Computed values

Heusler FeCo₂Ge [#225], Cd_Ge center, 1 in 8 by r2SCAN meta-GGA → a 5.721 Å, doped-site bond distance d_avg, averaged over the 8 nearest neighbours 2.567 Å, relative change in volume per atom 0.923 %
ScAgTe₂ [#160], neutral Va_Te center (4-fold site), 28-atom cell by GW (G₀W₀@HSE06) → calculated largest energy gap near the Fermi level 1.595 eV, calculated energy separation between the highest filled and lowest empty states 1.595 eV